RbAu (rubidium auride) in Fm-3m, No. 225 by HSE06 hybrid DFT -> theoretical density 5.145 g/cm³, mean nearest-neighbour (NN) spacing 3.572 Å, a-axis lattice constant 7.144 Å, mean bond length between the Rb site and its 6 nearest neighbours 3.572 Å [measured: RbAu (CsCl type, Pm-3m): density = 6.78 g/cm³]